First-principles data

gas-phase reaction C6H5NH2 + cyclo[CH2SiH2CH2SiH2] → C6H5NHSiH2CH2SiH2CH3, second reactant: a molecular model of a carbosilane ring of two Si; surface modeled: a low-k organosilicate
functional: PBE0-D3(BJ)//ωB97X-D3(BJ)
remark: not checked against measurements
enthalpic barrier at 298 K from infinitely separated reactants along the singlet reaction path: 131.2 kJ/mol

gas-phase abstraction Hf(N(CH3)2)4 + H → Hf(CH3NCH2)(N(CH3)2)3 + H2
functional: r²SCAN-D4//ωB97X-D3(BJ)
remark: the same calculation in ωB97M-V missed its lab check on activation energies
H(TS) − H(separated reactants) at 298 K on the doublet (S = 1/2) surface: -21.4 kJ/mol

the gas-phase reaction AlH2(vinyl) → AlH3 + C2H2
functional: ωB97M-V//PBE0-D3(BJ)
remark: not checked against measurements; the saddle lies below the separated products
single-step barrier height in enthalpy at 298 K: 182.5 kJ/mol
GTS − G_reactants at 298 K and 1 bar, single step: 185 kJ/mol
GTS − G_reactants at 500 K and 1 bar, single step: 186 kJ/mol
GTS − G_reactants at 700 K and 1 bar, single step: 187 kJ/mol

the gas-phase silylation Cu(P(CH3)3)Cp + SiH4 → Cu(P(CH3)3)(SiH3) + CpH
functional: PBE0-D3(BJ)//ωB97X-D3(BJ)
remark: not checked against measurements
enthalpic barrier at 298 K from infinitely separated reactants along the singlet reaction path: 92.3 kJ/mol

gas-phase reaction WOCl4 + SiH4 → W(O)HCl3 + SiH3Cl
functional: r²SCAN-D4//PBE0-D3(BJ)
remark: not checked against measurements
enthalpy of activation, ΔH‡, at T = 298 K for a single step, with separated reactants as the zero of enthalpy: 82.3 kJ/mol

vapor-phase ligand metathesis of MoO2Br2 with SiH(CH3)3 giving MoH(O)2Br and SiBr(CH3)3
functional: PW6B95-D3(BJ)//ωB97X-D3(BJ)
remark: not checked against measurements
enthalpic barrier at 298 K from infinitely separated reactants along the singlet reaction path: 74.1 kJ/mol

the gas-phase protolysis WOCl4 + (CH3)2NNH2 → WO(CH3N(CH3)NH)Cl3 + HCl
functional: PBE0-D3(BJ)//ωB97X-D3(BJ)
remark: the same calculation in ωB97M-V missed its lab check on activation energies
enthalpic barrier at 298 K from infinitely separated reactants along the singlet reaction path: -33.3 kJ/mol

gas-phase reaction PH2(iBu) → PH + isobutane
functional: r²SCAN-D4//PBE0-D3(BJ)
remark: not checked against measurements; the program warned about an electronic state; the products need a change of spin
single-step barrier height in enthalpy at 298 K: 251.1 kJ/mol